DFT results

HSE predicts that Ge on Hf's site near the interface of amorphous HfO2 on amorphous SiO2 (0.1 Å into the amorphous HfO2 from interface 2, at a site bonded to 7 O) (remark: one site in one model; shallow levels aren't counted; includes a wider rearrangement of the stack) has an energetically favored charge state with the Fermi level at the top of the valence band of amorphous HfO2 of 2 e and a stable charge state at the CBM of amorphous HfO2 of -2 e.